1. NaCrF₆ (Pnma), (101) surface plane, terminated by F over 2 F and Na₂Cr: r²SCAN+U E_surf 0.18 J/m2
2. rhombohedral tetraboron carbide, (011̄2) surface plane, terminated by B over 2 B: DFT-r2SCAN E_surf 2.51 J/m2
3. In2O(PO4) (P-1), (10-2) surface, ending in O over O and O: DFT-r2SCAN E_surf 0.66 J/m2
4. 9R-barium manganese trioxide, (101̄4) surface plane, terminated by a half-occupied layer of O over Mn: r²SCAN+U E_surf 1.09 J/m2
5. Y₂CrO₆ (C2/c), (110) surface plane, terminated by O (out of 4 O) over O, Cr, O, 3 O (out of 4 O) and Y: DFT-r2SCAN E_surf 0.60 J/m2
6. Mg₂AuAl (P6₃/mmc), (0001) surface plane, terminated by Mg over AuAl: DFT-r2SCAN E_surf 0.84 J/m2
7. zircon thorium orthogermanate, (101) surface plane, terminated by Th over 2 O: DFT-r2SCAN E_surf 1.30 J/m2
8. Sc₂Co (I4/mcm), (101) surface plane, terminated by a half-occupied layer of Co over Sc: DFT-r2SCAN E_surf 1.42 J/m2